Computed values

O3 adsorbed on amorphous SiO2 with 4.1 F per nm², coverage 0.69 per nm², intact; r2SCAN+rVV10 (remark: one small patch, and a learned potential made the glass; the surface is metastable, as it has a lower form); net Bader charge on the adsorbate -0.02 e; vacuum level shift on adsorption -0.06 eV
gas-phase abstraction Rh(EtCp)(chd) + H → Rh(cyclo[C(CHCH3)CHCHCHCH])(chd) + H2, chd: 1,3-cyclohexadiene; ωB97X-D3(BJ); C-H distance (reacting bond in the first reactant) 1.10 Å; C-H Mayer bond order (reacting bond in the first reactant) 0.94; Hirshfeld charge on the Rh in the first reactant 0.33 e; Hirshfeld charge on the C at the reaction site in the first reactant -0.07 e
P–Bi pair (neutral atoms, isolated), lowest electronic state found, head-on collision, vs. center-of-mass energy; scalar-relativistic MP2 (remark: not checked against measurements); distance of closest approach (at 300 eV) 0.853 Å; distance of closest approach (at 1000 eV) 0.609 Å
AlMo3 in Pm-3n, no. 223, aluminum-site vacancy (V_Al); PBEsol + dilute-defect thermodynamics (remark: not checked against measurements); effective formation energy at low temperature (stoichiometric crystal) 3.18 eV
[Ir(OH)4(H2O)2]⁻ = [Ir(OH)5(H2O)]²⁻ + H⁺ (aqueous); PBE0-D3(BJ)/SMD//B3LYP-D4 with no outer waters and a literature proton hydration energy (remark: the same calculation in ωB97M-V/SMD missed its lab check; the method's mean absolute error on like measurements is 4.1 log units); pKa at 25 °C 16.1
t-HfO2 (100) slab in vacuum (P42/nmc, 12 cation layers), indices in the a, b, c = 3.6, 3.6, 5.2 Å setting, adsorbate-free; r2SCAN+rVV10 (remark: not checked against measurements; it may have no barrier to the lower form; only metastable); mean bond length of O bound to 3 cations (at the face with the lower vacuum level) 2.14 Å; mean Bader charge of O bound to 3 cations (at the face with the lower vacuum level) -1.31 e
the gas-phase dissociative electron attachment e⁻ + ZnH(OH) → ZnH + OH⁻; B2GP-PLYP-D3(BJ)//ωB97X-D3(BJ) (remark: not checked against measurements); thermochemical threshold energy at 0 K 2.62 eV
gas-phase dissociative ionization e⁻ + TeH(SiMe3) → TeH + SiMe3⁺ + 2 e⁻; B2GP-PLYP-D3(BJ)//ωB97X-D3(BJ) (remark: not checked against measurements); thermochemical threshold energy at 0 K 9.09 eV
CHCHCCCHCH on the Si-terminated IrSi(011) surface (axes b < a < c); r2SCAN+rVV10//rev-vdW-DF2 (remark: the same calculation in rev-vdW-DF2 missed its lab check); formation energy (against CH4(g) and H2(g)) 7.44 eV
clean Ru(0001) surface, bis(cyclopentadienyl)ruthenium adsorbed on a full inhibitor layer of acetic acid (bound by AcOH → C2H3O2* + ½ H2; 7.6 per nm²), less one molecule per cell,, surface cell area 1.57 nm², p = 10 Pa; transition-state theory on rev-vdW-DF2//r2SCAN+rVV10 (remark: not checked against measurements; with estimated vibrations); log10 of the equilibrium fractional coverage by the intact molecule, ignoring reactions (250 °C) -9.4
amorphous InGaZnO4 (a-InGaZnO4), Ga atom (bonded to 4 O; 3.70 Å from the defect) at interstitial H (charge -1; as H on metal; nearest metals Zn at 1.7 Å, Zn at 1.7 Å, Ga at 2.8 Å, Zn at 3.4 Å and Ga at 3.5 Å); LAK on r2SCAN geometries (remark: such values missed their lab check; a learned potential made the glass; usually not the lowest form at this charge; includes a lasting rearrangement of the glass); quadrupole coupling C_Q of ⁷¹Ga 19.6 MHz
amorphous oxide with a metal composition of In:Ga:Zn = 3:1:2, In atom (neighbours O at 2.07, 2.12, 2.15, 2.23 and 2.28 Å; nearest metal In at 3.28 Å; 3.01 Å from the defect) at an O vacancy (charge +2; the missing O was bonded to 3 In and 1 Zn; nearest metals Zn at 1.9 Å, In at 1.9 Å, In at 2.6 Å, In at 2.9 Å and In at 3.0 Å); HSE06 ΔSCF on r2SCAN geometries (remark: not checked against measurements; a learned potential made the glass; without the cell's charged background, about 0.2 eV higher per unit of positive charge); core-level In 3d binding-energy shift (relative to its element's mean in the defect-free film) 0.51 eV
tetragonal (P42/nmc) HfO2 with Al on 6.25% of the cation sites and P on 6.25% of the cation sites, stress-free, one quasi-random Hf28Al2P2O64 cell; HSE06 hybrid DFT (remark: not checked against measurements; the tetragonal cell is distorted, and is tetragonal only on average); mean optical permittivity 4.24
silicon-rich hydrogenated amorphous silicon nitride (SiN:H) with 13% H (modelled as Si52N56H16), reaction Si-H + H2O → Si-OH + H2 of one molecule with one Si-H bond, at one 1.49 Å bond picked for a low transition state and for a low product, with the attacked Si bonded to 2 H and 2 N, and the leaving H to 1 Si; rev-vdW-DF2 on r2SCAN+rVV10 geometries (remark: the same calculation in r2SCAN+rVV10 missed its lab check on reaction energies; the glass is a bond-switching model); reaction energy (from the free gas and the empty glass, with the by-product removed to the gas, negative if favourable) -1.27 eV
amorphous In-Ga-Zn oxide (In:Ga:Zn = 5:1:3), In atom (bonded to 5 O; 3.92 Å from the defect) at interstitial H (charge -1; as H on metal; nearest metals In at 2.0 Å, In at 2.1 Å, In at 2.3 Å, Zn at 2.8 Å and Ga at 3.4 Å); r2SCAN meta-GGA (remark: such values missed their lab check, which had only other elements; a learned potential made the glass; usually not the lowest form at this charge); quadrupole coupling C_Q of ¹¹⁵In -210 MHz; field-gradient asymmetry η 0.39
the gas-phase dissociative ionization e⁻ + SeCl(NEtMe) → SeCl + NEtMe⁺ (rearranged) + 2 e⁻; r2SCAN-D4//ωB97X-D3(BJ) (remark: not checked against measurements); thermochemical threshold energy at 0 K 7.54 eV
an extra Co atom in hydrogenated amorphous silicon nitride (SiN:H) with 20% H, mean over cells' lowest sites; HSE06 on r2SCAN geometries (remark: not checked against measurements; the glass is a bond-switching model; the guest binds to a flaw of the glass in some cells; this method may prefer other sites); transition level above valence band (+2/+1) 1.68 eV
gaseous SiMe3(Me-amd), name: (N,N'-dimethylacetamidinato)trimethylsilane; ωB97M-V//ωB97X-D3(BJ); change in the cation's energy on relaxing from the neutral's geometry -0.34 eV
AlLu2Si2 in Immm, no. 71, r2SCAN-optimized geometry with lattice parameters a < b < c; r2SCAN+SOC + Boltzmann transport with a constant mean free path (remark: the same calculation in r2SCAN missed its lab check; so anisotropic that a polycrystal's value can lie far from the mean); apparent carrier density from the size of the mean Hall coefficient at 295 K 1.49 ×10²² cm⁻³; Hall mobility at 295 K per nm of mean free path 2.80 cm²/(V s)
polar orthorhombic ZrO2 (space group 29) with cation-site La at 6.25% and compensating O vacancies on 1.56% of the O sublattice, (001) film, in-plane biaxial strain 0%, a single quasi-random Zr30La2O63 configuration; DFT-LDA (remark: not checked against measurements); lattice constant a 5.239 Å; lattice constant b 5.041 Å; lattice constant c 5.077 Å
K–As pair (neutral atoms, isolated), lowest electronic state found, head-on collision, vs. center-of-mass energy; scalar-relativistic CCSD(T) (remark: not checked against measurements); distance of closest approach (at 1000 eV) 0.527 Å
gas-phase reaction SiF3(OEt) → SiF2(OEt) + F; a collision-limit estimate on ωB97M-V//PBE0-D3(BJ) (remark: not checked against measurements); log10 of an upper bound on the high-pressure rate constant in s⁻¹ (200 °C) -57.5; log10 of an upper bound on the high-pressure rate constant in s⁻¹ (300 °C) -44.4; log10 of an upper bound on the high-pressure rate constant in s⁻¹ (400 °C) -35.1
Ni3Mo in Pmmn, no. 59, a < b setting; r2SCAN meta-GGA (remark: not checked against measurements); Fermi surface area summed over both spins 29.6 Å⁻²; mean Fermi velocity 3.22 ×10⁵ m/s; density of states at the Fermi level 0.779 states/(eV atom)
Hf0.5Zr0.5O2/SiO2/Si(001), O atom (bonded to 1 Zr at 2.08 Å and 2 Hf at 2.12 to 2.16 Å; 4.4 Å into the amorphous Hf0.5Zr0.5O2 from the SiO2/Hf0.5Zr0.5O2 interface nearest the channel's upper face) in a stack; r2SCAN ΔSCF on HSE06 geometries (remark: atoms' shifts narrowly missed their lab check; one small model of the interface; a final state kept from drawing electrons into an empty level; includes this model's interface dipole); core-level O 1s binding-energy shift (relative to the mean line inside the amorphous SiO2 on the channel's upper face) -1.77 eV
subsurface silicon occupying an interstitial position in Rh(111), 1.8 Si atoms/nm², lowest-energy site 2.15–4.3 Å below the surface; rev-vdW-DF2 (remark: metastable, as a structure with a displaced host atom lies lower); largest displacement of a host atom 0.43 Å; strain energy of the host lattice 3.06 eV
Al substituting for B in free-standing single-layer h-BN; r2SCAN+rVV10+SOC (remark: such values missed their lab check); transition level above valence band (0/-1) 4.06 eV; transition level relative to the vacuum level (0/-1) -1.98 eV
gaseous AlH2Me, name: dihydrido(methyl)aluminium; ωB97X-D3(BJ); Al-H distance (center to ligand) 1.587 Å; Al-C distance 1.951 Å; smallest C-Al-H angle 120 degrees; largest C-Al-H angle 121 degrees; H-Al-H angle 119 degrees
NiSi in Pnma, no. 62, freestanding NW (wire axis ∥ [010], D = 0.6 nm), Ni4Si4 per period, 8 atoms in total; PBEsol on rescaled r2SCAN geometries (remark: this method missed its lab check on elements' work functions); work function 4.59 eV
reaction Sc(CH3C(O)CHC(CH2)O)(acac)2* → Sc(acac)2* + CH3C(O)CHC(CH2)O* on Al/Sc-terminated Al3Sc(111), acac: acetylacetonate; RPBE//rev-vdW-DF2 (remark: this method puts whole depositions too far uphill); reaction energy (each species adsorbed separately) 0.08 eV
defect complex of an oxygen vacancy and an added hydrogen atom near the a-HfO2/a-InGa3Zn2O8 heterointerface, 1.0 Å deep in a-HfO2, measured from interface 1; r2SCAN meta-GGA (remark: one site in one model; not checked against measurements); binding energy (positive if bound) relative to a free H atom (charge +1 before and after) 3.67 eV
gas-phase reaction Al(C2H5)2(acac) → Al(CH3C(O)CHC(CH2)O)(C2H5) + C2H6, acac: acetylacetonate; RPBE//PBE0-D3(BJ) (remark: not checked against measurements); reaction enthalpy at 298 K 64.6 kJ/mol
gas-phase DEA channel (ZnF2)2 + e⁻ → ZnF2⁻ + ZnF2; ωB97M-V//ωB97X-D3(BJ) (remark: not checked against measurements); thermochemical threshold energy at 0 K 0.40 eV